[r2SCAN meta-GGA] LaGaBi2 (P6/mmm), Ge substituting for Bi (next to 4 Bi and 4 La), 1 in 24: DOS within ~0.4 eV of EF = 0.317 states/eV per atom
[DFT (PBEsol)] Sc₂TiSnN (P4/mmm): DOS within ~0.4 eV of EF = 0.794 states/eV per atom, G_Hill = 75.19 GPa, VRH-averaged elastic modulus E = 189.2 GPa, C11 = 220.3 GPa, C12 = 61.00 GPa, C13 = 86.29 GPa
[r2SCAN meta-GGA] NbW2Mo (Fm-3m): DOS within ~0.4 eV of EF = 0.414 states/eV per atom
[DFT (PBEsol)] Ba₂SrAg (Pnma): DOS within ~0.4 eV of EF = 1.161 states/eV per atom, G_Hill = 6.83 GPa, VRH-averaged elastic modulus E = 17.65 GPa, ν_VRH = 0.292, polycrystalline longitudinal sound velocity = 2.284 km/s, transverse sound velocity vt of the polycrystalline aggregate = 1.238 km/s
[DFT (PBEsol)] Mn2Fe2Co2SnSi (P-4m2): DOS within ~0.4 eV of EF = 1.066 states/eV per atom, spin polarization near the Fermi level = 9.68 %, maximum local spin moment = 2.686 μB, Mn₄Co₂SnSi–Fe₄Co₂SnSi mixing energy (P4̄m2 endmembers as reference) = 72.27 meV/atom
[r²SCAN+rVV10] Hf₃Ge₂ (P4/mbm): DOS within ~0.4 eV of EF = 0.602 states/eV per atom
[vdW-DF-cx] Sc₄BiTe₃ (Pmmm): DOS within ~0.4 eV of EF = 0.750 states/eV per atom
[DFT (PBEsol)] La₂RhPt₃Si₄ (P4̄m2), Ni replacing Si (site 3 of 3), 6.25% Ni (remark: doubtful: the average over energy may be far from the value at the Fermi level itself, and can even change the other way): DOS within ~0.4 eV of EF = 0.516 states/eV per atom
[DFT (PBEsol)] La2Pd4As3Te (C222): DOS within ~0.4 eV of EF = 0.464 states/eV per atom
[r2SCAN meta-GGA] Zr₃Zn₃N (Fd3̄m), Cd replacing Zr, 1 in 12: DOS within ~0.4 eV of EF = 0.540 states/eV per atom
[DFT-LDA] Zr₅In₃ (P6₃/mcm), neutral vacancy on the Zr sublattice (8-fold site), 32-atom cell: DOS within ~0.4 eV of EF = 1.133 states/eV per atom
[DFT-LDA] MgHf4InN2 (P-6m2), neutral N vacancy, 32-atom cell: DOS within ~0.4 eV of EF = 0.537 states/eV per atom
[HSE06 hybrid DFT] Ta3NbW8 (P3m1): DOS within ~0.4 eV of EF = 0.411 states/eV per atom
[HSEsol] In₅Te₆ (C2/m), neutral C interstitial defect, 33-atom cell: DOS within ~0.4 eV of EF = 0.227 states/eV per atom
[EV93] La₈Ru₃Pt₂ (P1̄), neutral vacancy on the Ru sublattice (6-fold site), 26-atom cell: DOS within ~0.4 eV of EF = 0.830 states/eV per atom
[AM05] delafossite PtCoO₂, Ag replacing Pt, 25% Ag: DOS within ~0.4 eV of EF = 0.407 states/eV per atom
[HSE12s+SOC] Ta₂Mo₂C₃ (P1̄), neutral vacancy on the Ta sublattice, 28-atom cell: DOS within ~0.4 eV of EF = 0.293 states/eV per atom
[r²SCAN+D4+SOC] CaAg₂Zn₂ (I4/mmm), Au replacing Ag, 1 in 10: DOS within ~0.4 eV of EF = 0.407 states/eV per atom
[r2SCAN meta-GGA] Fe₅Ga (C2/m): DOS within ~0.4 eV of EF = 0.510 states/eV per atom, spin polarization near the Fermi level = -27.87 %, maximum local spin moment = 2.728 μB
[DFT (PBEsol)] ordered CuIn₁.₅Ga₀.₅ (P4̄m2), neutral vacancy on the In sublattice (site 2 of 3), 24-atom cell: DOS within ~0.4 eV of EF = 0.367 states/eV per atom
[DFT (PBEsol)] Sc₃Au₂Ga₄ (C2/m), Zn replacing Ga (next to 1 Au and 2 Ga), 1 in 16: DOS within ~0.4 eV of EF = 0.507 states/eV per atom
[DFT (PBEsol)] ordered Sr₀.₇₅Ca₀.₂₅FeO₃ (P4/mmm): DOS within ~0.4 eV of EF = 0.244 states/eV per atom, spin polarization near the Fermi level = -35.26 %, maximum local spin moment = 2.679 μB
[AM05] MgScNb₂N₄ (P2/m), C replacing N (next to 2 Mg, 3 Nb and 1 Sc), 1 in 16 (remark: doubtful: the cells may differ in a second way, such as a distortion that only some of them made, so their differences needn't come from the stated change): DOS within ~0.4 eV of EF = 0.215 states/eV per atom
[r²SCAN+SOC] Sc₃Co₂Si₃ (Cmcm), Sb replacing Si (next to 3 Co, 5 Sc and 1 Si), 1 in 18: DOS within ~0.4 eV of EF = 0.591 states/eV per atom